LC-ωPBE-D3(BJ)/SMD//B3LYP-D4 run on Si–C bond-breaking reaction of Si(CH2SiH3)(OH)2-CH2SiH3 (a cluster modeling SiC or SiCO) with F⁻ in water, extra explicit waters: 3, etchant: 1 M, mechanism: associative (remark: this method missed its lab check) finished: Gibbs energy of the reactant complex relative to the separated reactants (25 °C) = 24.6 kJ/mol, Gibbs energy of the first transition state relative to the separated reactants (Si-F forms, 25 °C) = 57.6 kJ/mol, Gibbs energy of the intermediate relative to the separated reactants (adduct, 25 °C) = 58.0 kJ/mol, Gibbs energy of the second transition state relative to the separated reactants (Si-C breaks and H transfer, 25 °C) = 162.4 kJ/mol, Gibbs energy of the product complex relative to the separated reactants (25 °C) = -41.1 kJ/mol
PBE0-D3(BJ)/SMD//B3LYP-D4 run on aqueous cleavage of the Ge-Si bond of GeH-Si at a corner of a ten-atom cage cut from silicon and capped with H, as on a (111) face, with Si elsewhere (a cluster model of SiGe) by F⁻, adduct-free direct pathway, 1 M etchant, 3 added explicit waters (remark: this method missed its lab check) finished: Gibbs energy of the reactant complex relative to the separated reactants (25 °C) = 32.4 kJ/mol, Gibbs energy of the first transition state relative to the separated reactants (Ge-F forms, Ge-O forms and Ge-Si breaks, 25 °C) = 176.5 kJ/mol, Gibbs energy of the intermediate relative to the separated reactants (with the bond broken and a new group on the center, 25 °C) = 168.4 kJ/mol, Gibbs energy of the second transition state relative to the separated reactants (H transfer, 25 °C) = 177.6 kJ/mol, Gibbs energy of the product complex relative to the separated reactants (25 °C) = 94.9 kJ/mol
PBE0-D3(BJ)/SMD//B3LYP-D4 run on H3O⁺-assisted hydrolysis of Si(OSiH3)2(OH)–OSiH3 (a cluster mimicking SiO2) at the Si–O bond in water, extra explicit waters: 3, etchant: 1 M, mechanism: associative (remark: this method missed its lab check; probably too high, as the hydronium must stay beside the bond) finished: Gibbs energy of the reactant complex relative to the separated reactants (25 °C) = 30.0 kJ/mol, Gibbs energy of the first transition state relative to the separated reactants (Si-O forms, 25 °C) = 90.5 kJ/mol, Gibbs energy of the first intermediate relative to the separated reactants (adduct, 25 °C) = 86.6 kJ/mol, Gibbs energy of the third transition state relative to the separated reactants (Si-O breaks and H transfer, 25 °C) = 86.5 kJ/mol, Gibbs energy of the product complex relative to the separated reactants (25 °C) = 49.3 kJ/mol
ωB97M-V/SMD//B3LYP-D4 run on breaking of the In-O bond in a cluster model of In2O3, In(OH)F(H2O)-OIn(OH)2(H2O), on reaction with F⁻ in the aqueous phase, 3 additional explicit waters, etchant concentration 1 mol/L, via initial coordination of the entering group to the metal (remark: this method missed its lab check; includes the metal's uptake of water; the metal may hold too few waters; forms with a further bridge, which can be much lower, were left out) finished: Gibbs energy of the reactant complex relative to the separated reactants (25 °C) = -40.0 kJ/mol, Gibbs energy of the first transition state relative to the separated reactants (In-F forms, 25 °C) = -15.9 kJ/mol, Gibbs energy of the intermediate relative to the separated reactants (with the bond whole and a new group other than water on the metal, 25 °C) = -53.9 kJ/mol, Gibbs energy of the product complex relative to the separated reactants (25 °C) = -15.5 kJ/mol
DLPNO-CCSD(T)/CBS//B3LYP-D4 plus ωB97M-V/SMD solvation run on aqueous cleavage of the Si-C bond of Si(OH)3-CH2Cl (a cluster model of a low-k film, as made or after a plasma) by HF, extra explicit waters: 3, etchant: 1 M, mechanism: associative (remark: this method missed its lab check) finished: Gibbs energy of the reactant complex relative to the separated reactants (25 °C) = 20.5 kJ/mol, Gibbs energy of the first transition state relative to the separated reactants (Si-F forms and 2 H transfers, 25 °C) = 66.3 kJ/mol, Gibbs energy of the intermediate relative to the separated reactants (adduct, 25 °C) = 45.8 kJ/mol, Gibbs energy of the second transition state relative to the separated reactants (Si-C breaks and 2 H transfers, 25 °C) = 152.1 kJ/mol, Gibbs energy of the product complex relative to the separated reactants (25 °C) = -108.8 kJ/mol
PBE0-D3(BJ)/SMD//B3LYP-D4 run on Si nitride Si-N bond cleavage by F⁻ (Si(NH2)(OH)2-N(SiH3)2 cluster, water as solvent), extra explicit waters: 3, etchant: 1 M, mechanism: associative (remark: this method missed its lab check) finished: Gibbs energy of the reactant complex relative to the separated reactants (25 °C) = 12.2 kJ/mol, Gibbs energy of the first transition state relative to the separated reactants (Si-F forms, 25 °C) = 46.9 kJ/mol, Gibbs energy of the intermediate relative to the separated reactants (adduct, 25 °C) = 34.7 kJ/mol, Gibbs energy of the second transition state relative to the separated reactants (Si-N breaks, 25 °C) = 78.4 kJ/mol, Gibbs energy of the product complex relative to the separated reactants (25 °C) = -6.9 kJ/mol
r2SCAN-D4/SMD//B3LYP-D4 run on the aqueous cleavage of the Si-H bond of Si(SiH3)F2-H (a cluster model of silicon) by OH⁻, 3 further explicit waters, etchant at 1 mol/L, associative path (remark: this method missed its lab check) finished: Gibbs energy of the reactant complex relative to the separated reactants (25 °C) = 32.3 kJ/mol, Gibbs energy of the intermediate relative to the separated reactants (adduct, 25 °C) = -53.0 kJ/mol, Gibbs energy of the second transition state relative to the separated reactants (Si-H breaks and 3 H transfers, 25 °C) = -2.8 kJ/mol, Gibbs energy of the product complex relative to the separated reactants (25 °C) = -144.7 kJ/mol
ωB97M-V/SMD//B3LYP-D4 run on the aqueous cleavage of the Si-O bond of Si(OSiH3)2(OH)-OSiH3 (a cluster model of SiO2) by HO2⁻ (keeping its O-O bond), 3 further explicit waters, etchant at 1 mol/L, associative path (remark: this method missed its lab check) finished: Gibbs energy of the reactant complex relative to the separated reactants (25 °C) = -17.6 kJ/mol, Gibbs energy of the first transition state relative to the separated reactants (Si-O forms, 25 °C) = 35.6 kJ/mol, Gibbs energy of the intermediate relative to the separated reactants (adduct, 25 °C) = 0.8 kJ/mol, Gibbs energy of the second transition state relative to the separated reactants (Si-O breaks, 25 °C) = 48.1 kJ/mol, Gibbs energy of the product complex relative to the separated reactants (25 °C) = 8.8 kJ/mol
r2SCAN-D4/SMD//B3LYP-D4 run on the aqueous cleavage of the Si-O bond of Si(OH)3-OGa(OH)2(H2O) (a cluster model of a silicate of Ga) by acid hydrolysis with H3O⁺, 3 further explicit waters, etchant at 1 mol/L, associative path (remark: this method missed its lab check; includes the metal's uptake of water; the metal may hold too few waters; forms with a further bridge, which can be much lower, were left out) finished: Gibbs energy of the reactant complex relative to the separated reactants (25 °C) = -17.8 kJ/mol, Gibbs energy of the first intermediate relative to the separated reactants (adduct, 25 °C) = 46.4 kJ/mol, Gibbs energy of the second transition state relative to the separated reactants (H transfer, 25 °C) = 38.3 kJ/mol, Gibbs energy of the second intermediate relative to the separated reactants (adduct, 25 °C) = 31.3 kJ/mol, Gibbs energy of the third transition state relative to the separated reactants (Si-O breaks, 25 °C) = 37.1 kJ/mol, Gibbs energy of the product complex relative to the separated reactants (25 °C) = 1.5 kJ/mol
LC-ωPBE-D3(BJ)/SMD//B3LYP-D4 run on the aqueous cleavage of the Si-N bond of Si(NHSiH3)3-NH2 (a cluster model of silicon nitride) by water (helped by NH3), 3 further explicit waters, etchant at 1 mol/L, associative path (remark: this method missed its lab check) finished: Gibbs energy of the reactant complex relative to the separated reactants (25 °C) = 24.1 kJ/mol, Gibbs energy of the first transition state relative to the separated reactants (Si-O forms and H transfer, 25 °C) = 62.9 kJ/mol, Gibbs energy of the first intermediate relative to the separated reactants (adduct, 25 °C) = 59.9 kJ/mol, Gibbs energy of the second transition state relative to the separated reactants (H transfer, 25 °C) = 59.4 kJ/mol, Gibbs energy of the second intermediate relative to the separated reactants (adduct, 25 °C) = 8.5 kJ/mol, Gibbs energy of the product complex relative to the separated reactants (25 °C) = -25.6 kJ/mol
ωB97M-V/C-PCM//B3LYP-D4 run on aqueous-phase hydrolysis of the Si-Ge linkage by water in the SiH(OH)2-GeH3 cluster representing SiGe, neat H₂O, associative path, 3 added explicit H₂O (remark: this method missed its lab check) finished: Gibbs energy of the reactant complex relative to the separated reactants (25 °C) = 10.5 kJ/mol, Gibbs energy of the first intermediate relative to the separated reactants (adduct, 25 °C) = 55.1 kJ/mol, Gibbs energy of the second transition state relative to the separated reactants (Si-Ge breaks, 25 °C) = 79.4 kJ/mol, Gibbs energy of the second intermediate relative to the separated reactants (with the bond broken and a new group on the center, 25 °C) = 75.1 kJ/mol, Gibbs energy of the third intermediate relative to the separated reactants (with the bond broken and a new group on the center, 25 °C) = 59.0 kJ/mol, Gibbs energy of the product complex relative to the separated reactants (25 °C) = -86.6 kJ/mol
LC-ωPBE-D3(BJ)/SMD//B3LYP-D4 run on the aqueous cleavage of the Si-O bond of Si(OH)3-OAs(OH)2 (a cluster model of arsenic-doped oxide) by F⁻, 3 further explicit waters, etchant at 1 mol/L, associative path (remark: this method missed its lab check) finished: Gibbs energy of the reactant complex relative to the separated reactants (25 °C) = 13.1 kJ/mol, Gibbs energy of the first transition state relative to the separated reactants (Si-F forms, 25 °C) = 49.2 kJ/mol, Gibbs energy of the intermediate relative to the separated reactants (adduct, 25 °C) = 30.7 kJ/mol, Gibbs energy of the second transition state relative to the separated reactants (Si-O breaks, 25 °C) = 49.4 kJ/mol, Gibbs energy of the product complex relative to the separated reactants (25 °C) = 35.1 kJ/mol